Calculated properties

IrNi(10-10) surface (R-3m), 3.8 Å film by vdW-DF (remark: doubtful: it includes the strain energy of another functional's geometry) → surface formation energy 2.66 J/m2
Ir3Co(100) surface (I4/mmm), 7.5 Å film by r2SCAN → density of states N(E) averaged over approximately EF ± 0.2 eV 1.042 states/eV per atom, spin polarisation near the Fermi level -15.87 %, maximum atom-resolved spin moment 2.176 Bohr magnetons
Ba3ScZr2O9 (P-3m1), Ca substituting for Ba (site 2 of 2), 1 in 6 by r2SCAN → unit-cell parameter a 5.908 angstrom, cell length c 7.230 angstrom, relative change in volume per atom -1.591 %
CrPt6Ga (P4/mmm), Sn_Ga, 1 in 4 by MACE-MPA-0 (machine-learned potential) → ΔE_sub 0.43 eV
HgSb2, film, in (110) orientation,, about 10 Å thick by TM → vacuum work function 4.31 eV
Hf3Zr2Nb2N7 (R3m), Bi_Nb (site 2 of 2), 25% Bi by r2SCAN → ⟨d⟩ from the doped site to its 6 NNs 3.048 angstrom, relative change in volume per atom 5.995 %
Tl2Sn2S3 (C2/c), In_Sn, 1 in 8 by HSE06 (remark: doubtful: it includes the strain energy of another functional's geometry) → ΔE_sub 0.43 eV
PbO (plumbous oxide) (P4/nmm), erbium substituting for lead, 1 in 16 by rVV10 → unit-cell parameter a 4.095 angstrom, cell length c 4.895 angstrom, ⟨d⟩ from the doped site to its 4 NNs 2.236 angstrom, relative change in volume per atom -1.279 %
Cd3AsCl2Br (Pm), neutral Cl vacancy (2-fold site), 28-atom cell, from the pure elements by r2SCAN+D4 (remark: doubtful: it includes the strain energy of another functional's geometry) → ΔEf 3.27 eV
NaLiScSbS4 (P2/m) by PBEsol → ΔEf -1.24 eV atom⁻¹
NbPtS3Se (Pm), neutral V_Pt, 24-atom cell by LAK → density of states N(E) averaged over approximately EF ± 0.4 eV 0.075 states/eV per atom
HfSn2S3Se3, Pb substituting for Sn (next to 4 S and 2 Se) in a sheet, 10% Pb by HSE06 → IP 6.61 eV